DFT results

clean Ru(0001), reaction Ru(EtCp)(dmpd) → C14H19Ru* + H* (by C-H scission; Ru(EtCp)(dmpd) = (2,4-dimethylpentadienyl)(ethylcyclopentadienyl)ruthenium) at a full inhibitor layer of butanal (bound by butanal → C4H7O* + ½ H2; 3.8 per nm²), less one molecule per cell,, 1.57 nm² cell, gas at 10 Pa / transition-state theory on optB88-vdW//r2SCAN+rVV10 (remark: not checked against measurements; with estimated vibrations) / Arrhenius activation energy E_a with the adsorbed state as initial state, T = 250 °C: 0.54 eV / lg(k/s⁻¹) for the reaction starting from the adsorbed state, 250 °C: 8.8 / log10 of the rate constant of the reverse reaction in s⁻¹ at 250 °C: 6.6 / lg of the reactive collision probability at the surface at 250 °C: -1.8
β-Si3N4(0001) with 6.0 OH and 6.0 NH per nm², reaction C3H9Si* + H2O → C3H10OSi + H* at a full inhibitor layer of (dimethylamino)trimethylsilane (bound by SiMe3(NMe2) + H* → SiC3H9* + C2H7N; 2.0 per nm²), 1.50 nm² cell, gas at 10 Pa / transition-state theory on r2SCAN+rVV10 (remark: this method missed its lab check on layers' densities and losses; the slab has a lower form) / Arrhenius activation energy E_a with the adsorbed state as initial state, T = 250 °C: 1.47 eV / log₁₀ of the Arrhenius prefactor for the surface reaction starting from the adsorbed state, in s⁻¹, at 250 °C: 11.7 / lg(k/s⁻¹) for the reaction starting from the adsorbed state, 250 °C: -2.4 / log10 of the rate constant of the reverse reaction in s⁻¹ at 250 °C: -1.4 / k_B T² d ln k_des/dT for the gaseous product at 250 °C: 0.74 eV / lg(A/s⁻¹), desorption of the gaseous product, T = 250 °C: 17.3
amorphous SiO2 with 4.1 OH per nm², reaction [C4H9O3P]H* + HfCl4 → [C4H9O3P]HfCl3* + HCl at a full inhibitor layer of butylphosphonic acid (bound by BuPO3H2 + OH* → PC4H10O3* + H2O; 3.4 per nm²), less one molecule per cell,, 1.45 nm² cell, gas at 10 Pa / transition-state theory on optB88-vdW//r2SCAN+rVV10 (remark: not checked against measurements; from a constrained structure, not a true saddle; one patch of a glass that a learned potential made; the constraint may raise the top; the products lie above the transition state; the slab has a lower form; with estimated vibrations) / Arrhenius activation energy E_a with the adsorbed state as initial state, T = 250 °C: 0.50 eV / lg(k/s⁻¹) for the reaction starting from the adsorbed state, 250 °C: 8.3 / lg of the reactive collision probability at the surface at 250 °C: 0.0
amorphous Al2O3 with 7.2 OH per nm², reaction O-H* + HfCl4 → O-HfCl3* + HCl at a full inhibitor layer of bis(dimethylamino)dimethylsilane (bound by SiMe2(NMe2)2 + H* → SiC4H12N* + C2H7N; 1.8 per nm²), less one molecule per cell,, 1.11 nm² cell, gas at 10 Pa / transition-state theory on ωB97M-V//r2SCAN+rVV10 (remark: not checked against measurements; one patch of a glass that a learned potential made; the slab has a lower form; with estimated vibrations) / Arrhenius activation energy E_a with the adsorbed state as initial state, T = 250 °C: 0.97 eV / lg(k/s⁻¹) for the reaction starting from the adsorbed state, 250 °C: 3.8 / log10 of the rate constant of the reverse reaction in s⁻¹ at 250 °C: 12.2 / k_B T² d ln k_des/dT for the gaseous product at 250 °C: 0.17 eV / 250 °C desorption rate constant of the gaseous product, as log10(k/s⁻¹): 12.9 / lg of the reactive collision probability at the surface at 250 °C: 0.0
clean Cu(111), reaction HfCpCl3 → Hf(C5H5)Cl2* + Cl* (HfCpCl3 = trichloro(cyclopentadienyl)hafnium), 0.88 nm² cell, gas at 10 Pa / transition-state theory on rev-vdW-DF2//r2SCAN+rVV10 (remark: this method missed its lab check on sticking probabilities) / Arrhenius activation energy E_a with the adsorbed state as initial state, T = 250 °C: 0.09 eV / lg(k/s⁻¹) for the reaction starting from the adsorbed state, 250 °C: 11.8 / log10 of the rate constant of the reverse reaction in s⁻¹ at 250 °C: 10.6 / log10 of the site-normalized forward reaction rate in s⁻¹ at 250 °C, treating the reaction as irreversible: 3.4
a-HfO2 with an OH site density of 6.7 sites/nm², reaction [C2H5O]* + HfCl4 → Cl* + [C2H5O]HfCl3 at a full inhibitor layer of ethanol (bound by EtOH + OH* → C2H5O* + H2O; 5.9 per nm²), less one molecule per cell,, 1.19 nm² cell, gas at 10 Pa / transition-state theory on r2SCAN+rVV10 (remark: not checked against measurements; from a constrained structure, not a true saddle; one patch of a glass that a learned potential made; the top may be a constrained point on the way into the layer; with estimated vibrations) / Arrhenius activation energy E_a with the adsorbed state as initial state, T = 250 °C: 0.14 eV / log₁₀ of the Arrhenius prefactor for the surface reaction starting from the adsorbed state, in s⁻¹, at 250 °C: 12.1 / lg(k/s⁻¹) for the reaction starting from the adsorbed state, 250 °C: 10.7 / lg of the reactive collision probability at the surface at 250 °C: -1.3
clean Mo(110), reaction MoCl5 → MoCl5* (between the inhibitors) at a full inhibitor layer of butanal (bound by butanal → C4H7O* + ½ H2; 5.9 per nm²), 1.54 nm² cell, gas at 10 Pa / transition-state theory on r2SCAN+rVV10 (remark: not checked against measurements; each molecule is taken to wait as the bound ion; from a constrained structure, not a true saddle; the adsorbed precursor is ionized, so this holds only at about one per cell; the inhibitors move aside, over an unknown barrier; the top may be a constrained point on the way into the layer; with estimated vibrations) / Arrhenius activation energy E_a with the adsorbed state as initial state, T = 400 °C: 1.11 eV / log₁₀ of the Arrhenius prefactor for the surface reaction starting from the adsorbed state, in s⁻¹, at 400 °C: 12.2 / lg(k/s⁻¹) for the reaction starting from the adsorbed state, 400 °C: 3.9 / log10 of the site-normalized forward reaction rate in s⁻¹ at 400 °C, treating the reaction as irreversible: 2.6
bare W(110), reaction Et2S → C4H9S* + H* (by C-H scission; Et2S = diethyl sulfide), 1.13 nm² cell, gas at 10 Pa / transition-state theory on rev-vdW-DF2//r2SCAN+rVV10 (remark: this method missed its lab check on sticking probabilities) / Arrhenius activation energy E_a with the adsorbed state as initial state, T = 250 °C: 0.50 eV / lg(k/s⁻¹) for the reaction starting from the adsorbed state, 250 °C: 7.4 / log10 of the rate constant of the reverse reaction in s⁻¹ at 250 °C: 1.7 / lg of the reactive collision probability at the surface at 250 °C: 0.0